Crystal & Space group & Method & Result \\
\hline
CdSn₂I₆ & C2/m & rVV10 & I–neighbour distance averaged over the 3 closest atoms 3.172 Å \\
calcium chloride iodide (CaICl) & C2/m & r²SCAN+D3(BJ) & I–neighbour distance averaged over the 3 closest atoms 3.123 Å; Cl–neighbour distance averaged over the 3 closest atoms 2.750 Å \\
Li₂TeI₄Br₂ & C2 & HSE06+D3 & I–neighbour distance averaged over the 3 closest atoms 2.954 Å; Br–neighbour distance averaged over the 3 closest atoms 2.744 Å \\
Ca₃At₄I₂ & P1̄ & HSE06+D3 & I–neighbour distance averaged over the 3 closest atoms 3.148 Å \\